Formula & Space group & System & Theory & Result \\
\hline
ordered ZrVSn$_{0.75}$Ge$_{0.25}$ & I4mm & - & HSE12s & DOS near E$_F$ (about ±0.4 eV) 0.357 states/eV per atom; ZrVSn–ZrVGe mixing energy (P4/nmm endmembers as reference) 8.313 meV atom⁻¹ \\
LaAgPt2In2 & Cccm & - & r2SCAN meta-GGA & ΔH$_f$ -0.58 eV atom⁻¹ \\
zinc-blende ZnS & F-43m & +1.5% shear strain between [110] and [001] & GGA-PBEsol & strain energy per atom 0.663 meV atom⁻¹; shear stress τ 0.734 GPa \\
F$_2$K & R$\bar{3}$m & - & GGA-PBEsol & lowest zone-center optical phonon frequency (negative if imaginary) 57.70 1/cm; ε$_∞$ (isotropic average) 2.560; directionally averaged long-wavelength refractive index 1.600 \\
GaIn$_2$O$_6$Sc & P$\bar{6}$m2 & - & PET-OMat-S (machine-learned potential) & Voigt–Reuss–Hill shear modulus 64.71 GPa; polycrystalline Young's modulus (Hill) 170.8 GPa; elastic modulus C$_{11}$ 246.4 GPa; elastic modulus C$_{12}$ 141.8 GPa; elastic modulus C$_{13}$ 101.3 GPa; elastic modulus C$_{33}$ 240.8 GPa \\
Hf$_2$Pt$_2$Sr & I4/mmm & - & MS2 & DOS near E$_F$ (about ±0.2 eV) 0.582 states/eV per atom \\
Ag2CdSiSSe3 & Cm & +2% biaxial strain in the (001) plane & GGA-PBEsol & strain energy per atom 2.978 meV atom⁻¹; ⟨σ$_∥$⟩ (tension positive) 0.981 GPa \\
Fe$_2$GaV & P4/mmm & - & GGA-PBEsol & ΔH$_f$ -0.29 eV atom⁻¹ \\